{"formula": "monoclinic PrH3", "sg": "C2/m, No. 12", "xc": "r2SCAN meta-GGA", "cell volume per atom [Å3/atom]": 10.4}
{"formula": "orthorhombic Cr2P", "sg": "Pnma, No. 62", "xc": "r2SCAN meta-GGA", "bulk elastic modulus [GPa]": 99}